{"formula": "Ti3SiSe8", "sg": "C2/m, monoclinic", "case": "-1.6% biaxial strain parallel to (100)", "xc": "DFT-PBEsol", "d_max from Ti to its first coordination shell [Å]": 2.554, "strain along the (100) plane normal [%]": 1.561}
{"formula": "Hf3Ti2NbN6", "sg": "Amm2", "case": "+4.5% uniaxial strain along [100]", "xc": "DFT-PBEsol", "d_max from Ti to its first coordination shell [Å]": 2.303, "average transverse strain [%]": -0.651}
{"formula": "ZrTaTi6Si8", "sg": "Pmm2", "case": "at 8 GPa", "xc": "DFT-r2SCAN", "d_max from Ti to its first coordination shell [Å]": 2.963, "volume change [%]": -5.328}
{"formula": "TiNbMo4", "sg": "P2/m", "case": "at 1.5 GPa", "xc": "DFT-r2SCAN", "d_max from Ti to its first coordination shell [Å]": 3.143, "volume change [%]": -0.659}
{"formula": "ZrTi6N7", "sg": "C2/m", "case": "-0.8% biaxial strain in the (001) plane", "xc": "DFT-r2SCAN", "d_max from Ti to its first coordination shell [Å]": 2.191, "strain along the (001) plane normal [%]": 0.516}
{"formula": "TiWRu3Ni3", "sg": "Pmm2, orthorhombic", "xc": "DFT-PBE", "d_max from Ti to its first coordination shell [Å]": 2.711}
{"formula": "Ti3NiSi4", "sg": "Pm, monoclinic", "case": "+2% biaxial strain parallel to (001)", "xc": "DFT-PBEsol", "d_max from Ti to its first coordination shell [Å]": 2.844, "strain along the (001) plane normal [%]": -3.354}
{"formula": "TiVSi4", "sg": "Amm2, orthorhombic", "case": "+1.2% biaxial strain parallel to (001)", "xc": "DFT-PBEsol", "d_max from Ti to its first coordination shell [Å]": 2.768, "strain along the (001) plane normal [%]": -0.932}
{"formula": "HfTiCSi", "sg": "Pmn21", "case": "+2.4% biaxial strain in the (001) plane", "xc": "DFT-PBEsol", "d_max from Ti to its first coordination shell [Å]": 2.704, "strain along the (001) plane normal [%]": 0.072}
{"formula": "TaTi3Si4", "sg": "Pmmm, orthorhombic", "case": "+0.8% biaxial strain parallel to (001)", "xc": "DFT-r2SCAN", "d_max from Ti to its first coordination shell [Å]": 2.919, "strain along the (001) plane normal [%]": -0.765}
{"formula": "BaPbTi2O6", "sg": "Amm2, orthorhombic", "case": "-0.75% biaxial strain parallel to (001)", "xc": "DFT-PBEsol", "d_max from Ti to its first coordination shell [Å]": 2.154, "strain along the (001) plane normal [%]": 0.499}
{"formula": "TiNbN2", "sg": "C2/m, monoclinic", "case": "-2% biaxial strain parallel to (001)", "xc": "DFT-PBEsol", "d_max from Ti to its first coordination shell [Å]": 2.115, "strain along the (001) plane normal [%]": 1.786}
{"formula": "titania-II", "xc": "DFT-PBEsol", "d_max from Ti to its first coordination shell [Å]": 2.086}
{"formula": "Hf2ZrTiO8", "sg": "Pmm2, orthorhombic", "case": "external pressure of 15 GPa", "xc": "DFT-PBE", "d_max from Ti to its first coordination shell [Å]": 1.981, "volume change [%]": -7.178}
{"formula": "TiPtSi2", "sg": "Pmn2_1, orthorhombic", "case": "-1.5% biaxial strain parallel to (001)", "xc": "DFT-PBE", "d_max from Ti to its first coordination shell [Å]": 2.755, "strain along the (001) plane normal [%]": 1.531}
{"formula": "ZrTi2VSi4", "sg": "Pmmm, orthorhombic", "xc": "DFT-PBEsol", "d_max from Ti to its first coordination shell [Å]": 2.941}
{"formula": "HfZr2TiN4", "sg": "Pmm2, orthorhombic", "xc": "DFT-r2SCAN", "d_max from Ti to its first coordination shell [Å]": 2.252}
{"formula": "Sr3SnTi2O9", "sg": "Cmmm, orthorhombic", "case": "+0.8% biaxial strain parallel to (001)", "xc": "DFT-PBEsol", "d_max from Ti to its first coordination shell [Å]": 1.976, "strain along the (001) plane normal [%]": -0.464}
{"formula": "ZrTi3Si4", "sg": "Cc, monoclinic", "case": "+1.5% biaxial strain parallel to (001)", "xc": "DFT-PBE", "d_max from Ti to its first coordination shell [Å]": 2.879, "strain along the (001) plane normal [%]": -0.756}
{"formula": "HfZrTi2O8", "sg": "C222, orthorhombic", "case": "-0.75% biaxial strain parallel to (001)", "xc": "DFT-PBEsol", "d_max from Ti to its first coordination shell [Å]": 1.976, "strain along the (001) plane normal [%]": 0.889}
{"formula": "NbTi3C4", "sg": "Pmmm, orthorhombic", "case": "+1.2% biaxial strain parallel to (001)", "xc": "DFT-PBEsol", "d_max from Ti to its first coordination shell [Å]": 2.194, "strain along the (001) plane normal [%]": -0.638}
{"formula": "HfTiO4", "sg": "C2/m", "case": "-1.6% biaxial strain in the (001) plane", "xc": "DFT-PBEsol", "d_max from Ti to its first coordination shell [Å]": 1.985, "strain along the (001) plane normal [%]": 1.695}
{"formula": "Zr3TiN2", "sg": "Pm, monoclinic", "case": "-1.2% biaxial strain parallel to (010)", "xc": "DFT-PBEsol", "d_max from Ti to its first coordination shell [Å]": 2.103, "strain along the (010) plane normal [%]": 0.689}
{"formula": "Hf2TiMoC4", "sg": "C2/m, monoclinic", "case": "uniaxial strain ε = -0.5% along [010]", "xc": "DFT-r2SCAN", "d_max from Ti to its first coordination shell [Å]": 2.209, "average transverse strain [%]": 0.104}